First-principles data

Crystal & System & Method & Remark & Result \\
\hline
amorphous SiO2 with 4.1 OH groups/nm² & Ru atom (in a molecule with no bond to the surface; bonded to 8 C) of intact adsorbed RuCpEt(CO)2, coverage = 0.69/nm2 & r²SCAN ΔSCF on r²SCAN+rVV10 geometries & not checked against measurements; one small patch, and a learned potential made the glass; the surface is metastable, as it has a lower form; less sure for a transition metal in a compound & core-level Ru 3d5/2 binding-energy shift (relative to Ru bonded to 8 C in gaseous RuCpEt(CO)2) -0.39 eV; initial-state part of the Ru 3d5/2 shift (relative to Ru bonded to 8 C in gaseous RuCpEt(CO)2) 0.35 eV; final-state (screening) part of the Ru 3d5/2 shift (relative to Ru bonded to 8 C in gaseous RuCpEt(CO)2) -0.74 eV \\
bare RuAl(110) & surface Ru atom (bonded to 6 Al and 4 Ru, and to C and O of the adsorbate; 0.1 Å above the adsorbate-free surface's top heavy atom) beside intact adsorbed acetic acid, coverage 1.00 per nm² & PBEsol ΔSCF on r²SCAN+rVV10 geometries & its lab check passed, but had no case like this & Ru 3d5/2 binding energy shift relative to the substrate peak 0.43 eV \\
O-precovered Ru(0001) (0.25 ML, hcp sites, 2×2) & Ru atom (bonded to 8 C) of intact adsorbed RuCpEt(CO)2, coverage = 0.99/nm2 & r²SCAN ΔSCF on r²SCAN+rVV10 geometries & not checked against measurements; at best metastable, as a reacted form is lower; less sure for a transition metal in a compound & core-level Ru 3d5/2 binding-energy shift (relative to Ru bonded to 8 C in gaseous RuCpEt(CO)2, after adding the adsorbate-free surface's work function) -1.37 eV; initial-state part of the Ru 3d5/2 shift (relative to Ru bonded to 8 C in gaseous RuCpEt(CO)2, after adding the adsorbate-free surface's work function) 1.54 eV; final-state (screening) part of the Ru 3d5/2 shift (relative to Ru bonded to 8 C in gaseous RuCpEt(CO)2, after adding the adsorbate-free surface's work function) -2.91 eV \\
(110) surface of molybdenum with a 2×1 superstructure of oxygen in threefold hollows at half-monolayer coverage & Ru atom (bonded to 7 C) of intact adsorbed tricarbonyl(2,3-dimethylbutadiene)ruthenium, coverage = 0.89/nm2 & PBEsol ΔSCF on r²SCAN+rVV10 geometries & not checked against measurements; at best metastable, as a reacted form is lower; less sure for a transition metal in a compound & core-level Ru 3d5/2 binding-energy shift (relative to Ru bonded to 7 C in gaseous Ru(dmbd)(CO)3, after adding the adsorbate-free surface's work function) -1.49 eV \\
hydroxylated monoclinic HfO2(-111), with 2.3 terminal OH and 2.3 bridging OH per nm² & Ru atom (in C7H9Ru; bonded to 5 C, and to 3 O and Hf of the surface) of the adsorbed product of the step O-H* + Ru(EtCp)2 → O-Ru(EtCp)* + EtCpH, coverage 0.76 per nm² & r²SCAN ΔSCF on r²SCAN+rVV10 geometries & not checked against measurements; the product may have lower forms; less sure for a transition metal in a compound & core-level Ru 3d5/2 binding-energy shift (relative to Ru bonded to 10 C in gaseous Ru(EtCp)2) 0.30 eV; initial-state part of the Ru 3d5/2 shift (relative to Ru bonded to 10 C in gaseous Ru(EtCp)2) 1.25 eV; final-state (screening) part of the Ru 3d5/2 shift (relative to Ru bonded to 10 C in gaseous Ru(EtCp)2) -0.95 eV \\